Formula; Symmetry; System; Method; Remark; Result
KCr4O8; I4/m; -; r2SCAN+U; -; "shortest Cr–O bond length 1.87 angstrom; shortest K–O bond length 2.89 angstrom"
wurtzite GaAs; P63mc; Ga on As's site, in the growth that favours it most; r2SCAN with HSE06 band edges; -; "formation energy E_f of the defect with charge 0 for a Fermi level at the top of the valence band 1.70 eV; formation energy E_f of the defect with charge -1 for a Fermi level at the top of the valence band 1.85 eV; formation energy E_f of the defect with charge -2 for a Fermi level at the top of the valence band 2.56 eV"
wurtzite AlN; P63mc; Be on Al's site next to a vacancy of Al; DFT-HSE06; Be_Al–v_Al can rearrange into a lower defect; total magnetic moment in charge state -3 1 Bohr magnetons
h-boron nitride; P63/mmc, #194; C–vacancy defect pair (C_B–V_B); DFT-HSE06; -; "charge-state transition level (0/−) referenced to the VBM 2.61 eV; charge-state transition level (0/−) under the CBM 2.94 eV; charge-state transition level (−/2−) referenced to the VBM 4.01 eV; charge-state transition level (−/2−) under the CBM 1.54 eV"
Mg3NF3; Pm-3m, #221; neutral F monovacancy, F-rich growth conditions; DFT-r2SCAN; -; "ΔEf without atomic relaxation 6.95 eV; change in total magnetization 1 Bohr magnetons"
SrSnO3; Cmcm; Li on Sr's site; DFT-HSE06; further charges may be stable; "charge-state transition level (+/0) referenced to the VBM 0.33 eV; charge-state transition level (+/0) under the CBM 3.79 eV; charge-state transition level (0/−) referenced to the VBM 0.77 eV; charge-state transition level (0/−) under the CBM 3.35 eV"
LaAgOS; P4/nmm; N on O's site, in the growth that favours it most; r2SCAN with HSE06 band edges; The perfect crystal gains by a distortion that a defect or a carrier set off in another calculation, so it is probably unstable at 0 K, and these numbers are for the undistorted form; energy of defect formation with the Fermi level at the gap centre 3.12 eV
CuScSb2S5; Cmc21, #36; Sc monovacancy, at the allowed chemical potentials that minimize its formation energy; r2SCAN+rVV10 with HSE06 band edges; further charges may be stable; energy of defect formation with the Fermi level at the gap centre 1.34 eV
strontium silver telluride (SrAg2Te2); P-3m1, #164; (10-11) surface plane, Ag termination above Te; r2SCAN+rVV10; -; direction-averaged surface stress (tensile positive) 0.4 N/m
hafnium zirconium nitride (Hf2ZrN2); R-3m, #166; -; DFT-r2SCAN; -; computed bandgap energy 0.00 eV
cadmium beryllium telluride (CdBeTe2); I-42d, #122; F at the Te position, at the allowed chemical potentials that minimize its formation energy; r2SCAN+rVV10 with HSE06 band edges; -; energy of defect formation with the Fermi level at the gap centre 2.15 eV
spinel Y2MgS4; -; hole self-trapping; DFT-r2SCAN; no self-trapped carrier was found; stabilisation energy of the self-trapped state 0.00 eV